GaAlP2 [R3m]; r²SCAN; specific heat at 300 K: 0.534 J/(g K)
Sr3Al2Si2 [Immm]; r2SCAN + spin-orbit coupling (remark: The undoped crystal's own electrons and holes change the coefficient by 10 μV/K or more up to 10²¹ per cm³ at 300 K, up to 10²¹ at 600 K and up to 10²¹ at 900 K, and the second set's often at heavier doping and lower temperature too. Those values, of which some even have their sign reversed, hang on the overlap, and on giving electrons and holes the same relaxation time. r2SCAN can close a real gap. HSE06 gives these bands no gap); undoped carriers of each sign (300 K): 2.2e+21 per cm³; undoped carriers of each sign (600 K): 2.2e+21 per cm³; undoped carriers of each sign (900 K): 2.2e+21 per cm³